{"compound": "amorphous SiO2 with one OH group to six Si (modelled as Si36O75H6)", "system": "one Ne atom, at one cell's lowest site, centred 3.03 Å from the nearest atom of the undisturbed glass, closest contact Ne to O 3.04 Å", "method": "PBE0-D3(BJ) on r²SCAN+rVV10 geometries", "remark": "not checked against measurements; the glass is a bond-switching model", "solution energy (from the free gas, negative if bound) [eV]": -0.09}
{"compound": "extra Bi atom in fluorosilicate glass (SiOF) with 7% F", "system": "in the 0 charge state, mean over the most stable site of each cell", "method": "DFT-r2SCAN", "remark": "not checked against measurements; the glass is a bond-switching model", "solution energy (against bulk Bi) [eV]": 2.44, "solution energy (against a free Bi atom) [eV]": 0.16}
{"compound": "Ag atom dissolved interstitially in amorphous SiO2", "system": "charge q = -1, EF − E_VBM = Eg/2, mean of the per-cell minimum-energy sites", "method": "PBEsol on r²SCAN geometries", "remark": "not checked against measurements; a learned potential made the glass", "solution energy (against bulk Ag) [eV]": 4.34, "solution energy (against a free Ag atom) [eV]": 1.25}
{"compound": "Ag atom dissolved interstitially in amorphous MoN", "system": "starting positions at the largest voids, after relaxation, mean over sites", "method": "RPBE on r²SCAN geometries", "remark": "not checked against measurements; a learned potential made the glass", "solution energy (against bulk Ag) [eV]": 2.32}
{"compound": "Na atom dissolved interstitially in amorphous TaC", "system": "starting positions at the largest voids, after relaxation, mean over sites", "method": "RPBE on r²SCAN geometries", "remark": "not checked against measurements; a learned potential made the glass; the glass settled further at some sites", "solution energy (against bulk Na) [eV]": 0.91}
{"compound": "Ni", "space_group": "Fm-3m", "system": "C bound to a monovacancy, ferromagnetic state, 6-fold Ni-coordinated C, including the cost of creating the vacancy, CH4 as C source and H2 as by-product", "method": "PBEsol on rescaled RPBE geometries", "remark": "not checked against measurements", "solution energy (without zero-point energy) [eV]": 3.35, "solution energy (with zero-point energy from RPBE) [eV]": 2.82}
{"compound": "Al2Cu", "space_group": "I4/mcm", "system": "nickel substituting for copper (Ni(Cu))", "method": "PBEsol on r²SCAN geometries", "remark": "not checked against measurements", "solution energy (against bulk Ni and bulk Cu) [eV]": -0.91}
{"compound": "ZrC", "space_group": "Fm-3m", "system": "interstitial H, most stable site, H next to 1 C, H taken from H2 gas", "method": "RPBE on rescaled r²SCAN geometries", "remark": "not checked against measurements", "solution energy (without zero-point energy) [eV]": 0.76, "solution energy (with zero-point energy from r2SCAN) [eV]": 0.93}
{"compound": "amorphous SiOC (9 at.% C, no H, modeled as Si42C10O64)", "system": "one Ne atom, most favorable site in one cell, center to nearest glass atom 2.92 Å before insertion, shortest contact after insertion 2.93 Å for Ne–O", "method": "PBE0-D3(BJ) on r²SCAN+rVV10 geometries", "remark": "not checked against measurements; the glass is a bond-switching model", "solution energy (from the free gas, negative if bound) [eV]": -0.07}
{"compound": "Sb atom dissolved interstitially in amorphous Al2O3", "system": "charge q = +4, EF − E_VBM = Eg/2, mean of the per-cell minimum-energy sites", "method": "DFT-r2SCAN", "remark": "not checked against measurements; a learned potential made the glass; charge or spin leaves the guest in some cells; an electronic state is unsure", "solution energy (against bulk Sb) [eV]": 6.39, "solution energy (against a free Sb atom) [eV]": 3.85}
{"compound": "borosilicate glass with four B to 15 Si (modelled as Si30B8O72)", "system": "one Ar atom, at one cell's lowest site, centred 3.22 Å from the nearest atom of the undisturbed glass, closest contact Ar to O 3.27 Å", "method": "r²SCAN on r²SCAN+rVV10 geometries", "remark": "not checked against measurements; the glass is a bond-switching model", "solution energy (from the free gas, negative if bound) [eV]": -0.07}
{"compound": "NW", "space_group": "Pm-3m", "system": "ruthenium substituting for nitrogen (Ru(N)), rich limits from the elemental reference phases or the onset of spontaneous vacancy formation, neglecting secondary compound phases", "method": "RPBE on r²SCAN geometries", "remark": "not checked against measurements", "solution energy (W-rich, Ru from bulk Ru) [eV]": 1.92, "solution energy (N-rich, Ru from bulk Ru) [eV]": 2.39}
{"compound": "NTa", "space_group": "P-6m2", "system": "interstitial silver atom (Ag(i))", "method": "DFT-r2SCAN", "remark": "not checked against measurements; a lower, disordered structure isn't counted; it pushes an atom of N off its site", "solution energy (against bulk Ag) [eV]": 14.58}
{"compound": "In atom dissolved interstitially in amorphous InGaZnO4", "system": "charge q = +3, EF − E_VBM = Eg/2, mean of the per-cell minimum-energy sites", "method": "PBEsol on r²SCAN geometries", "remark": "not checked against measurements; a learned potential made the glass", "solution energy (against bulk In) [eV]": -2.73, "solution energy (against a free In atom) [eV]": -5.45}
{"compound": "amorphous HfO2", "system": "one H2O molecule, at one cell's lowest site, centred 2.21 Å from the nearest atom of the undisturbed glass, closest contact H to O 1.47 Å", "method": "PBE0-D3(BJ) on r²SCAN+rVV10 geometries", "remark": "not checked against measurements; a learned potential made the glass; bonds of the glass change; for the intact gas, which may also react with the glass", "solution energy (from the free gas, negative if bound) [eV]": -0.50}
{"compound": "hydrogenated amorphous silicon nitride (SiN:H) with 20% H (modelled as Si44N62H26)", "system": "one Ar atom, at one cell's lowest site, centred 2.05 Å from the nearest atom of the undisturbed glass, closest contact Ar to H 2.28 Å", "method": "r²SCAN+rVV10", "remark": "not checked against measurements; the glass is a bond-switching model", "solution energy (from the free gas, negative if bound) [eV]": 0.42, "zero-point correction to the solution energy [eV]": 0.02}